First-principles data

compound & space group & system & theory & remark & formation energy with Fermi level in mid gap [eV] \\
\hline
ZnIn$_2$TeSe$_3$ & P1, triclinic & substitutional Li on the Zn site, growth conditions most conducive to defect formation & r2SCAN+rVV10 with HSE06 band edges & further charges may be stable & 0.46 \\
AgIr(SO$_4$)$_2$ & C2/m, monoclinic & Ir vacancy, growth conditions most conducive to defect formation & r2SCAN with HSE06 band edges & further charges may be stable & 0.04 \\
ZrSnF$_6$ & P2/c, monoclinic & F self-interstitial, growth conditions most conducive to defect formation & r2SCAN+rVV10 with HSE06 band edges & - & 1.06 \\
wurtzite AlAs & P6$_3$mc, hexagonal & substitutional Se on the As site, growth conditions most conducive to defect formation & r2SCAN with HSE06 band edges & further charges may be stable & 0.33 \\
ordered Sr$_{0.25}$Ca$_{0.75}$Te & Cmmm, orthorhombic & Ca vacancy, Wyckoff 4f, x = 0.25, y = 0.25, z = 0.5, most favourable chemical potentials for this defect & r2SCAN+rVV10 with HSE06 band edges & - & 0.66 \\
Au$_2$(SeO$_3$)$_2$(SeO$_4$) & Cmc2$_1$, orthorhombic & H interstitial, chemical potentials set by the host's decomposition products & r2SCAN+rVV10 with HSE06 band edges & further charges may be stable & 0.12 \\
Zn$_3$In$_2$Se$_6$ & R3, rhombohedral & substitutional Li on the Zn site, growth conditions most conducive to defect formation & r2SCAN+rVV10 with HSE06 band edges & further charges may be stable & 0.45 \\
rhombohedral AgBiSe$_2$ & - & Se self-interstitial, growth conditions most conducive to defect formation & r2SCAN with HSE06 band edges & further charges may be stable & 1.33 \\